DFT results

Within DFT (LDA), Al substituting for In in InGa5S6 (P3m1) (1 in 4) (remark: doubtful: it includes the strain energy of another functional's geometry) is found to have a substitution energy of -1.1 eV.